Computed values

compound  space group  system  functional  remark  result
amorphous SiO2 with 4.1 OH per nm²  -  reaction Mo(CO)6 → Mo(CO)5* + CO at a full inhibitor layer of HCOOH (bound by HCOOH + OH* → CHO2* + H2O; 4.1 per nm²), 1.45 nm² cell, gas at 10 Pa  transition-state theory on optB88-vdW//r²SCAN+rVV10  not checked against measurements; an unconfirmed saddle; one patch of a glass that a learned potential made; the separated products may be too high; the slab has a lower form; with estimated vibrations  log10 of net reaction events per site per second at 150 °C, disregarding competing reactions -9.0; log10 of net reaction events per site per second at 250 °C, disregarding competing reactions -7.2; log10 of net reaction events per site per second at 350 °C, disregarding competing reactions -6.0
MgCp2 adsorbed on amorphous InGaZnO4 with 6.9 OH per nm²  -  intact molecule, surface coverage 0.86 nm^-2  RPBE-D3//r²SCAN+rVV10  not checked against measurements; partly dissociated, with a bond stretched by over 18%; one small patch, and a learned potential made the glass; the surface is metastable, as it has a lower form; a bond of the surface opens  adsorption energy (negative if bound) -1.93 eV
S substituting for Si at the metastable form of the coincidence interface of Si-terminated NiSi2(111) with O-terminated α-quartz SiO2(0001)  -  one solute atom per 0.88 nm², with SiO2 strained 2.4% and 2.4% to fit a 7:4 surface-cell match at 19.1° rotation  RPBE  not checked against measurements; an idealized interface, with no sites tried inside the SiO2; the partner has distorted; the clean interface may be only metastable; the two sides sheared, so it depends on the coverage; the solute relaxes over 1 Å off that site  E_seg,min (from a substitutional site in bulk NiSi2, negative if bound) -1.42 eV
clean anatase TiO2(101)  -  surface Ti atom (bonded to 5 O, and to O of the adsorbate; 0.5 Å below the adsorbate-free surface's top heavy atom) beside the adsorbed product of the step MoO2Cl* → MoO2* + Cl* (earlier: MoO2Cl2 dissociates at its bond to Cl), surface coverage 0.86 nm⁻²  HSE06 ΔSCF on r²SCAN+rVV10 geometries  its lab check passed, but had no case like this; its calibration, in a metal, may not carry over; the product may have lower forms; less sure for a transition metal in a compound  EB(Ti 2p3/2) (adsorbate-free surface E_vac = 0, calibrated to one experimental line) 463.60 eV
monoclinic HfO2  P21/c  Ru interstitial (Ru_i), charge +3, spin 1/2, about Ci symmetry, nucleus: Ru with 6 O at 1.98 to 2.18 Å and 2 Hf at 2.58 Å, part of the defect and with the most spin  DFT-HSE06  not checked against measurements  e²Qq/h for ¹⁰¹Ru 188 MHz; electric field gradient asymmetry parameter 0.52
clean (2×2)-reconstructed AlN(0001) with aluminum adatoms  -  reaction C3H8(g) → CH(CH3)2* + H* (dissociative adsorption; CH(CH3)2 goes to the Al rest atom and H to the Al adatom) at an adatom and the nearest rest atom (bare Al and bare Al), in-plane supercell area 1.00 nm²  transition-state theory on rev-vdW-DF2//r²SCAN+rVV10  r2SCAN+rVV10 missed its lab check on barriers  log10 of the reaction rate per free site in s⁻¹ from the gas at 1 Torr and 1100 °C -0.5; log10 of the reaction rate per free site in s⁻¹ from the gas at 1 Torr and 1350 °C 0.1; log10 of the reaction rate per free site in s⁻¹ from the gas at 1 Torr and 1600 °C 0.4
monoclinic ZrO2  -  oxygen–zirconium divacancy (V_O–V_Zr), charge -3, spin 1/2, on the O site with 3 Zr at a mean 2.09 Å, about C1 symmetry, nucleus: O with 4 Zr at 2.13 to 2.31 Å, 5.55 Å from the atom with the most spin  DFT-HSE06  -  principal component of A(¹⁷O) with the smallest absolute value -3.73 MHz; intermediate-magnitude principal value of the ¹⁷O hyperfine tensor -3.94 MHz; ¹⁷O principal hyperfine coupling constant (largest in magnitude) -6.48 MHz; core-polarisation term of the isotropic ¹⁷O HFCC 0.43 MHz
bare Ru(0001)  -  reaction Hf(NEtMe)4 → Hf(NEtMe)3* + NEtMe* (Hf(NEtMe)4 = tetrakis(ethylmethylamido)hafnium) at a full inhibitor layer of (dimethylamino)trimethylsilane (bound by SiMe3(NMe2) → SiC5H14N* + ½ H2; 1.9 per nm²), 1.57 nm² cell  rev-vdW-DF2//r²SCAN+rVV10  not checked against measurements; the inhibitors move aside, over an unknown barrier  reaction energy from the separated reactants to the adsorbed products 1.14 eV
gaseous Si(NMe2)(OMe)  -  name: (dimethylamido)(methoxo)silicon  CCSD(T)//ωB97X-D3(BJ)  not checked against measurements  vertical IP 8.63 eV; adiabatic ionization energy 8.08 eV
Si(100)-(2×1), with one F on each dimer atom  -  etch step (*Si)SiF3 + *Si-F → *Si + *Si + SiF4(g) (SiF4 leaving, with a neighbour's F; once the site has reacted with 2 F2), 1.18 nm² cell  RPBE//r²SCAN+rVV10  not checked against measurements  reaction energy to the adsorbed products, before desorption -0.15 eV
Zn5Sr  Pnma  r2SCAN-optimized geometry with lattice parameters b < c < a  r²SCAN + Boltzmann transport with a constant mean free path  this method missed its lab check  Hall carrier density at 295 K from the absolute value of the average Hall coefficient 1.74 ×10²² cm⁻³; μ_Hall/ℓ (T = 295 K, MFP ℓ in nm) 1.82 cm²/Vs
amorphous Ga-Zn mixed oxide with a molar Ga-to-Zn ratio of 1:2  -  O atom (bonded to 1 Ga and 2 Zn; 2.76 Å from the defect) at interstitial H (charge -1; as H on metal; nearest metals Ga at 1.5 Å, Zn at 2.2 Å, Zn at 2.3 Å, Zn at 2.9 Å and Zn at 3.4 Å)  LAK on r²SCAN geometries  such values missed their lab check; a learned potential made the glass; usually not the lowest form at this charge; the sign means little, as η is near 1  ¹⁷O quadrupolar coupling constant C_Q 3.70 MHz
GaN:Sn (P6₃mc) with [Sn] = 6.1×10²⁰ cm⁻³ (1.39% of Ga sites)  -  periodic charge-neutral doping, pristine r2SCAN lattice constants, SOC not included  DFT-r2SCAN  not checked against measurements  scattering potential of the dopant for conduction electrons (product of cell volume and r.m.s. matrix element, wave vector change 0.40 Å⁻¹, 0.65 eV from the band edge) 180 eV Å³
Ti-substituted θ-CuAl2(001) (Al-terminated, one Al → Ti, site depth 4.7 Å)  -  -  RPBE on rescaled rev-vdW-DF2 geometries  the same calculation in rev-vdW-DF2 missed its lab check on pure metals  substitutional formation energy E_form (Ti supplied by solid titanium, Al removed to solid aluminum) -0.28 eV
isolated neutral Mn–Rh atom pair  -  collision: head-on, energy: CM frame, electronic state: lowest found  scalar-relativistic ωB97M-V  not checked against measurements  classical turning point at 1000 eV 0.600 Å; classical turning point at 3000 eV 0.4199 Å
O3 adsorbed on H-terminated Ge(100)-(2×1) with one H per dimer atom  -  intact molecule, surface coverage 0.78 nm^-2  rev-vdW-DF2//r²SCAN+rVV10  not checked against measurements; at best metastable, as a reacted form is lower in r2SCAN+rVV10; a bond of the surface opens  adsorption energy (negative if bound) -1.80 eV
amorphous silicon oxycarbide with 9% C and without H, containing one interstitial In atom  -  EF halfway between the valence and conduction band edges  HSE06 on r²SCAN geometries  not checked against measurements; the glass is a bond-switching model  stable charge state q 1 e
interstitial nitrogen just below the molybdenum (110) surface  -  most favorable subsurface site in the 2.15–4.3 Å depth range for the most weakly adsorbed atom at a coverage of 5.3 N atoms per nm² (3 per supercell), the rest left on the surface  r²SCAN+rVV10 on rescaled rev-vdW-DF2 geometries  the same calculation in rev-vdW-DF2 missed its lab check on pure metals  energy relative to adsorbed N 1.71 eV
the gas-phase reaction Ta(tBu)Cl4 → TaHCl4 + Me2C=CH2  -  -  transition-state theory on CCSD(T)//PBE0-D3(BJ)  not checked against measurements; the saddle lies below the separated products  log10 of the HPL rate constant k∞ in s⁻¹ at 200 °C 2.1; log10 of the HPL rate constant k∞ in s⁻¹ at 300 °C 3.9; log10 of the HPL rate constant k∞ in s⁻¹ at 400 °C 5.2
HfCp2Cl2 adsorbed on bare Cu(111)  -  coverage 1.14 per nm², intact  rev-vdW-DF2  the same calculation in r2SCAN+rVV10 missed its lab check  adsorption energy (negative if bound) -0.77 eV
amorphous In-Ga mixed oxide with a molar In-to-Ga ratio of 1:1  -  In atom (bonded to 5 O; to 6 O without the defect; 2.52 Å from the defect) at an O vacancy (charge +2; the missing O was bonded to 3 In and 1 Ga; nearest metals Ga at 2.0 Å, In at 2.3 Å, In at 2.5 Å, In at 2.7 Å and In at 3.3 Å)  HSE06 on r²SCAN geometries  such values missed their lab check, which had only other elements; a learned potential made the glass  ¹¹⁵In quadrupolar coupling constant C_Q -110 MHz
Ca-doped wurtzite AlN with 18.8% cation substitution and compensating N vacancies on 6.25% of N sites  -  zero stress, one Al39Ca9N45 special quasirandom structure (SQS)  DFT-HSE06  the same calculation in r2SCAN+rVV10 missed its lab check  ion-clamped dielectric constant perpendicular to c 4.46; ion-clamped dielectric constant parallel to c 4.63
W self-diffusion along the Σ3 (111)[1-10] symmetric tilt grain boundary in bcc W  -  -  DFT-r2SCAN  this method missed its lab check  Arrhenius activation energy for diffusion along [1-10], including any point-defect formation term 2.28 eV; Arrhenius activation energy for diffusion along [11-2], including any point-defect formation term 2.28 eV; activation energy in the easiest direction minus the bulk value -3.20 eV
wurtzite ZnO doped with 50% Mg on the cation sites, with the dopants aligned in continuous columns along the c axis  -  fully relaxed Zn24Mg24O48 supercell  DFT-HSE06  not checked against measurements  kt^2 13.2 %